Computed values

rev-vdW-DF2 run on surface reaction Rh(cyclo[C(CHCH₃)CHCHCHCH])(cod)(ads) → Rh(cod)(ads) + cyclo[C(CHCH₃)CHCHCHCH](ads) on Rh(211), cod: 1,5-cyclooctadiene (remark: this method puts whole depositions too far uphill; a bond is so stretched that an adsorbate may be little more than its pieces; an adsorbate's ring lies on the surface, and has nearly left its metal) finished: ΔE_rxn (species adsorbed separately) = -0.91 eV
RPBE//rev-vdW-DF2 run on loss of one H atom from adsorbed AlH(CH₃)₂Cl to the Al/Ru-terminated RuAl(110) surface, leaving Al(CH₃)₂Cl* and H* (remark: this method puts whole depositions too far uphill) finished: ΔE_rxn (species adsorbed separately) = -0.62 eV
r2SCAN+rVV10 run on (101) surface of α-cristobalite SiO₂ with a single-silanol density of 4.9 nm⁻², etch step (*O)SiF(CH3)2 + HF(g) + NH3(g) → *OH + NH3(g) + SiF2(CH3)2(g) (HF breaking the last Si-O back bond, with NH3 as the proton's relay), 1.63 nm² surface cell (remark: not checked against measurements) finished: relative energy of the separated products (separated reactants = 0) = -0.06 eV, energy change on forming the adsorbed products from the separated reactants = -1.24 eV, ΔE_des for removal of both gas-phase products = 1.18 eV
r2SCAN+rVV10 run on (-111)-oriented β-ZrF₄ surface, ligand transfer F* + Zn(C2H5)2 → C2H5* + ZnF(C2H5), which hands C2H5 to a top Zr atom (originally bonded to 6 F), 1.80 nm² surface cell (remark: not checked against measurements; the product has a lower form) finished: ΔE_r from isolated reactants to desorbed products = 1.84 eV, desorption energy of the gaseous reaction product = 2.26 eV
r2SCAN+rVV10 run on adsorbate-free 4H-SiC(11-20), etch step Cl2(g) → 2 Cl (each on 1 Si) (Cl2 breaking its Cl-Cl bond), 1.07 nm² surface cell (remark: not checked against measurements; the path was followed in a higher electronic state) finished: energy of the product relative to the separated reactants = -4.42 eV
rev-vdW-DF2 run on the reaction Hf(NH3)Br4* → HfBr4* + NH3* on Hf/N-terminated HfN(100) (remark: this method puts whole depositions too far uphill) finished: ΔE_rxn (species adsorbed separately) = 0.04 eV
r2SCAN+rVV10 run on otherwise pristine AlAs(110) surface, reaction Cl* + H* → HCl(g) (recombinative desorption) at two bonded surface atoms (Al-Cl and As-H), 1.36 nm² supercell (remark: not checked against measurements) finished: reaction energy ΔE with the products at infinite separation = 1.82 eV, energy change to the adsorbed products, before desorption = 1.39 eV, ΔE for desorption of the volatile product = 0.44 eV
optB88-vdW//rev-vdW-DF2 run on adsorbed SiCl₂OH splitting into adsorbed SiCl₂ and OH on tetragonal MoSi₂(110) with Mo/Si termination (remark: not checked against measurements) finished: ΔE_rxn (species adsorbed separately) = 0.43 eV
rev-vdW-DF2 run on the reaction H2O2* → 2 OH* on Mo(110) precovered with 12.5 CO per nm², 1.12 nm² cell (remark: not checked against measurements) finished: ΔE_rxn (species adsorbed separately) = -4.84 eV
r2SCAN+rVV10//rev-vdW-DF2 run on Ni(tmeda)Cl₂* + AlI₃* → Ni(tmeda)Cl* + AlClI₃* on NiAl(100) (Al-terminated), tmeda: tetramethylethylenediamine (remark: this method puts whole depositions too far uphill; an adsorbate has partly split) finished: ΔE_rxn (species adsorbed separately) = -0.36 eV
RPBE//rev-vdW-DF2 run on CH₂NH₂* → CHNH₂* + H* on Al/Cu-terminated η2-CuAl(001) (axes b < c < a) (remark: not checked against measurements) finished: ΔE_rxn (species adsorbed separately) = 0.92 eV
optB88-vdW//rev-vdW-DF2 run on detachment of CH₃C(O)CHC(CH₂)O from the Ir adatom of Ir(CH₃C(O)CHC(CH₂)O)* on Ir(100), with CH₃C(O)CHC(CH₂)O remaining on the surface (remark: this method puts whole depositions too far uphill) finished: ΔE_rxn (species adsorbed separately) = 0.08 eV
RPBE//rev-vdW-DF2 run on SiH₃SiH₂SiH₂* → SiH₂SiH₂* + SiH₃* on the Si-terminated HfSi(210) surface (b < c < a) (remark: not checked against measurements; an adsorbate has partly split) finished: ΔE_rxn (species adsorbed separately) = -0.27 eV
rev-vdW-DF2 on r2SCAN+rVV10 geometries run on amorphous Zn2SiO4, reaction Zn-O + HCl → Zn-Cl + H-O of one molecule with one Zn-O bond, at one 1.95 Å bond picked as typical, with the attacked Zn bonded to 4 O, and the leaving O to 1 Si and 2 Zn at angles of 109° and 135° to the bond (remark: the same calculation in r2SCAN+rVV10 missed its lab check on reaction energies; a learned potential made the glass; other bonds change too; the search is unsure in glasses with a metal; the molecule falls apart with no barrier) finished: ΔE_rxn (vs. free molecule + empty glass, negative = favourable) = 1.04 eV
optB88-vdW//rev-vdW-DF2 run on splitting of CH₂NN* into co-products CH₂* and N₂* on the (111) face of platinum (remark: not checked against measurements) finished: ΔE_rxn (species adsorbed separately) = -0.85 eV
optB88-vdW//rev-vdW-DF2 run on elementary step CH₃Cl* → CH₃* + Cl* on D0₂₃-type ZrAl₃(110) with Al termination (remark: not checked against measurements) finished: ΔE_rxn (species adsorbed separately) = -2.09 eV
optB88-vdW//rev-vdW-DF2 run on decomposition of surface-bound cyclopentadienyl into an adsorbed CCHCHCHCH ring and one hydrogen adatom on the aluminum-terminated (10-11) face of Ni₂Al₃ (remark: not checked against measurements) finished: ΔE_rxn (species adsorbed separately) = -0.01 eV
r2SCAN+rVV10//rev-vdW-DF2 run on Si₃H₈(ads) → SiH₃SiH₂SiH₂(ads) + H(ads) over Cp-precovered (1.9 per nm²) Ni/Si-terminated NiSi(111), surface cell area 1.54 nm² (remark: not checked against measurements) finished: ΔE_rxn (species adsorbed separately) = -1.48 eV
HSE06-D3(BJ)//r2SCAN+rVV10 run on hydroxylated (0001) surface of hexagonal La₂O₃ with 10.0 OH groups per nm², reaction O-H* + O-Zr(NMe2)3* → (O)2Zr(NMe2)2* + HNMe2 (later ligand exchange; following O-H* + Zr(NMe2)4 → O-Zr(NMe2)3* + HNMe2; the grafted Zr is bonded to one O and two OH of the surface), 1.20 nm² surface cell (remark: not checked against measurements) finished: reaction energy ΔE_r to the isolated products = 0.21 eV, energy of reaction to the adsorbed products (desorption not included) = -0.45 eV, energy cost of desorbing the gaseous product from the surface = 0.66 eV
rev-vdW-DF2 on r2SCAN+rVV10 geometries run on amorphous GeS2, reaction S-S + H2 → S-H + H-S of one molecule with one S-S bond, lowest found in a search over such bonds (remark: the same calculation in r2SCAN+rVV10 missed its lab check on reaction energies; a learned potential made the glass) finished: ΔE_rxn (vs. free molecule + empty glass, negative = favourable) = -0.93 eV
HSE06-D3(BJ)//r2SCAN+rVV10 with a ωB97M-V cluster correction run on (110) surface of silicon with every outermost atom terminated by a single hydrogen atom, etch step (*Si)SiF3 + HCl(g) → *SiH + SiClF3(g) (HCl breaking the last Si-Si back bond; once the site has reacted with 2 HF), 1.25 nm² surface cell (remark: not checked against measurements; may include the relief of strain in an etched pit) finished: relative energy of the separated products (separated reactants = 0) = -2.05 eV, energy change on forming the adsorbed products from the separated reactants = -2.34 eV, energy required to desorb the volatile reaction product = 0.30 eV
HSE06-D3(BJ)//r2SCAN+rVV10 run on (2×1) Si₀.₅Ge₀.₅(100) with one hydrogen atom chemisorbed on each atom of the surface dimers, etch step (*Si)2(*SiH)GeH → the surface without it + GeH2(g) (GeH2 leaving, with its neighbour's H), at the Ge that starts bonded to H at 1.54, Si at 2.40, Si at 2.41 and Si at 2.44 Å, whose 2.41 Å bond breaks, whose 2.40 Å bond breaks, whose 2.44 Å bond breaks, 1.22 nm² cell (remark: not checked against measurements; one random arrangement of the alloy) finished: reaction energy (to the separated products, at the best site found) = 6.45 eV
rev-vdW-DF2 run on SiBrCl* → SiBr* + Cl* on the Si-terminated Mo₅Si₃(110) surface (remark: not checked against measurements) finished: ΔE_rxn (species adsorbed separately) = -0.35 eV
PBE0-D3(BJ) on r2SCAN+rVV10 geometries run on SiOₓ glass (x = 1.75, simulated as Si₄₀O₇₀), reaction Si-O + HBr → Si-Br + H-O of one molecule with one Si-O bond, averaged over 3 representative bonds (remark: the same calculation in r2SCAN+rVV10 missed its lab check on reaction energies; the glass is a bond-switching model; at some sites the attacked bond doesn't fully break) finished: ΔE_rxn (vs. free molecule + empty glass, negative = favourable) = 1.31 eV